Calculated properties

We ran r²SCAN with spin–orbit coupling on electrons in Cu2MgSnTe4 in I-42m (remark: The undoped crystal's own electrons and holes change the coefficient by 10 μV/K or more up to 10¹⁹ per cm³ at 600 K and up to 10²⁰ at 900 K, and the second set's often at heavier doping and lower temperature too. Those values hang on the gap, and on giving electrons and holes the same relaxation time. r2SCAN usually makes a gap too narrow. HSE06 gives these bands a gap of 0.75 eV) and found that its highest power factor over relaxation time (300 K) is 5.0 ×10¹⁰ W/(m K² s), its highest power factor over relaxation time (600 K) is 14 ×10¹⁰ W/(m K² s) and its highest power factor over relaxation time (900 K) is 25 ×10¹⁰ W/(m K² s).

We ran HSE06 with spin–orbit coupling on electrons in monoclinic double perovskite Sr<sub>2</sub>YNbO<sub>6</sub> and found that its Seebeck coefficient at 900 K (doping 1e+18 per cm³) is -760 μV/K, its Seebeck coefficient at 900 K (doping 1e+19 per cm³) is -562 μV/K, its Seebeck coefficient at 900 K (doping 1e+20 per cm³) is -367 μV/K and its Seebeck coefficient at 900 K (doping 1e+21 per cm³) is -185 μV/K.

When BaZnOS in Cmcm is calculated with r²SCAN (remark: without LO-TO splitting), the highest zone-center phonon frequency is 608 cm-1.

We ran r²SCAN on Ca<sub>4</sub>Ta<sub>2</sub>O<sub>9</sub> in P2<sub>1</sub>/c and found that its rms displacement along one axis at 0 K (Ca) is 0.048 Å, its rms displacement along one axis at 0 K (Ta) is 0.027 Å and its rms displacement along one axis at 0 K (O) is 0.057 Å.

We ran r²SCAN on Cs<sub>2</sub>CuF<sub>4</sub> in Cmce (calculated at 300 K) and found that its lattice thermal conductivity within one 100 nm grain (a) is 0.73 W/(m K), its lattice thermal conductivity within one 100 nm grain (b) is 1.2 W/(m K) and its lattice thermal conductivity within one 100 nm grain (c) is 1.2 W/(m K).

When orthorhombic Cs<sub>2</sub>MoO<sub>4</sub> is calculated with r²SCAN, the mean phonon frequency (Cs) is 58 cm-1, the mean phonon frequency (Mo) is 283 cm-1 and the mean phonon frequency (O) is 387 cm-1.

When clinopyroxene ZnSiO<sub>3</sub> in C2/c is calculated with r²SCAN, the thermal expansion at 300 K (a) is 23.0 ppm/K, the thermal expansion at 300 K (b) is 17.7 ppm/K and the thermal expansion at 300 K (c) is 7.3 ppm/K.

We ran HSE06 with spin–orbit coupling on Y<sub>2</sub>Se<sub>3</sub> in C2/m and found that its undoped Seebeck coefficient (900 K) is -361 μV/K.

We ran r²SCAN on AgTaO<sub>3</sub> in R3c and found that its electronic permittivity is 5.91, its refractive index is 2.43, its birefringence is 0.008, its reflectance below the gap is 0.174, its electronic polarisability is 8.98 Å³ per formula unit and its highest polar longitudinal frequency is 770 cm-1.

We ran r²SCAN+rVV10 on CuGaTeSe in I2<sub>1</sub>2<sub>1</sub>2<sub>1</sub> (calculated at 300 K) and found that its lattice thermal conductivity within one 100 nm grain (a) is 3.5 W/(m K), its lattice thermal conductivity within one 100 nm grain (b) is 3.6 W/(m K) and its lattice thermal conductivity within one 100 nm grain (c) is 3.2 W/(m K).

We ran r²SCAN with spin–orbit coupling on CaCuN in P42/mmc (remark: The undoped crystal's own electrons and holes change the coefficient by 10 μV/K or more up to 10¹⁹ per cm³ at 600 K and up to 10²⁰ at 900 K, and the second set's often at heavier doping and lower temperature too. Those values, of which some even have their sign reversed, hang on the gap, and on giving electrons and holes the same relaxation time. r2SCAN usually makes a gap too narrow. HSE06 gives these bands a gap of 1.36 eV) and found that its undoped carriers of each sign (300 K) is 5.1e+15 per cm³, its undoped carriers of each sign (600 K) is 2.3e+18 per cm³ and its undoped carriers of each sign (900 K) is 2.2e+19 per cm³.

When SbAsTe<sub>3</sub> in C2/m is calculated with HSE06 with spin–orbit coupling, the undoped conductivity over relaxation time (300 K) is 0.0034 ×10¹⁸ per Ω m s, the undoped conductivity over relaxation time (600 K) is 0.27 ×10¹⁸ per Ω m s and the undoped conductivity over relaxation time (900 K) is 1.5 ×10¹⁸ per Ω m s.

When electrons in NaNdSe2 in R-3m is calculated with r²SCAN with spin–orbit coupling, the Seebeck coefficient at 300 K (doping 1e+18 per cm³) is -521 μV/K, the Seebeck coefficient at 300 K (doping 1e+19 per cm³) is -324 μV/K, the Seebeck coefficient at 300 K (doping 1e+20 per cm³) is -145 μV/K and the Seebeck coefficient at 300 K (doping 1e+21 per cm³) is -39 μV/K.

We ran r²SCAN on GaPO4 in C2221 and found that its largest Pockels coefficient is 1.01 pm/V, its largest n3r is 3.89 pm/V and its largest n3r over the permittivity along the field is 0.88 pm/V.

We ran HSE06 with spin–orbit coupling on holes in SrMg2Sb2 in P-3m1 and found that its Seebeck coefficient at 600 K (doping 1e+18 per cm³) is 522 μV/K, its Seebeck coefficient at 600 K (doping 1e+19 per cm³) is 326 μV/K, its Seebeck coefficient at 600 K (doping 1e+20 per cm³) is 149 μV/K and its Seebeck coefficient at 600 K (doping 1e+21 per cm³) is 47 μV/K.

When SrGeOS<sub>2</sub> in P2<sub>1</sub>2<sub>1</sub>2<sub>1</sub> is calculated with r²SCAN, the largest Pockels coefficient is 1.47 pm/V, the largest n3r is 11.2 pm/V and the largest n3r over the permittivity along the field is 1.21 pm/V.